crystal & symmetry & case & functional & remark & formation enthalpy [eV/atom] & experiment \\
\hline
Ag4Hg2SiGeS8 & Pm & - & DFT-r2SCAN & - & -0.4 & - \\
rhombohedral In4Al2P3Sb2As & R3 & - & DFT-r2SCAN & - & -0.3 & - \\
rhombohedral Ta3Nb3Pt2 & R32 & - & r²SCAN+SOC & doubtful: it includes the strain energy of another functional's geometry & -0.5 & - \\
Hf4Se5S3 & Pm & - & PET-OMat-S+D3(BJ) (machine-learned potential) & - & -1.5 & - \\
orthorhombic CaNi2P4 & Fddd & - & DFT-r2SCAN & - & -0.7 & - \\
monoclinic Ge3As2P & C2/m & nanosheet, layer number N = 1 & r²SCAN+rVV10 & doubtful: it includes the strain energy of another functional's geometry & 0.0 & - \\
rhombohedral Ga2Al3PAs4 & R3m & - & DFT-HSE06 & - & -0.6 & - \\
monoclinic K2BaCd2Te4 & C2/m & - & DFT-r2SCAN & doubtful: it includes the strain energy of another functional's geometry & -1.2 & - \\
tetragonal NbW2Si6 & I4/mmm & - & PET-OMat-S (machine-learned potential) & - & -0.4 & - \\
monoclinic MgZnSiGeO6 & Cm & - & DFT-r2SCAN & - & -2.2 & - \\
Fe2Co3 & R-3m & - & DFT-r2SCAN & not the ground state; doubtful: it includes the strain energy of another functional's geometry & 0.1 & - \\
tetragonal V3S2 & I4/mmm & - & rev-vdW-DF2 & doubtful: it includes the strain energy of another functional's geometry & -0.8 & - \\
TiAuAl & P63/mmc & - & DFT-HSE06 & doubtful: it includes the strain energy of another functional's geometry & -0.5 & - \\
hexagonal YbZnSn & P63mc & - & r²SCAN+SOC & doubtful: it includes the strain energy of another functional's geometry & -0.6 & - \\
MgHfPt2Bi2 & I-42d & - & OFR2 & doubtful: it includes the strain energy of another functional's geometry & -0.7 & - \\
orthorhombic HfZrO4 & Pmn21 & - & DFT-PBEsol & - & -3.5 & - \\
Mg2Mo3O8 & P63mc & - & DFT (LDA) & doubtful: it includes the strain energy of another functional's geometry & -2.6 & - \\
cubic TmAg2In & Fm-3m & - & DFT-PBEsol & - & -0.3 & - \\
monoclinic InGa3Al4Sb8 & C2 & - & PET-OMAD-S (machine-learned potential) & - & -0.1 & - \\
tetragonal BaZn2AsSb & P4/nmm & - & DFT-PBEsol & - & -0.5 & - \\
Rb2Na3Br5 & C2/m & - & DFT (LDA) & doubtful: it includes the strain energy of another functional's geometry & -2.0 & - \\
hexagonal Sc2Co3In & P63/mmc & - & DFT-r2SCAN & doubtful & -0.3 & - \\
MnAl2O4 spinel & - & - & DFT-r2SCAN & not the ground state; doubtful: two programs disagree under PBEsol & -3.0 & formation enthalpy -2100.4 kJ/mol, or -3.1099 eV/atom (cubic, 298 K) \\
hexagonal ZrTi5 & P-62m & - & DFT (LDA) & doubtful: it includes the strain energy of another functional's geometry & 0.1 & - \\
rhombohedral AgNCO & R-3 & - & DFT-r2SCAN & - & 0.3 & - \\
tetragonal Y2Sc4Sn3O2 & I4/mmm & - & DFT-r2SCAN & - & -1.7 & - \\
orthorhombic ZrNiB4 & Cmmm & - & DFT-HSE06 & doubtful: it includes the strain energy of another functional's geometry & -0.6 & - \\
rhombohedral Ta3V3RhNi & R3 & - & DFT-PBEsol & - & -0.2 & - \\
tetragonal Y5Sc4Rh4 & I4/m & - & PET-OMat-S (machine-learned potential) & - & -0.6 & - \\
V5Mn6Si & Cmmm & - & PET-OMat-S (machine-learned potential) & - & -0.4 & - \\
rhombohedral Pd2Ni5 & R-3m & - & MACE-MPA-0 (machine-learned potential) & - & 0.1 & - \\
tetragonal Ta2VMo3 & P4/mmm & - & DFT-r2SCAN & - & -0.1 & - \\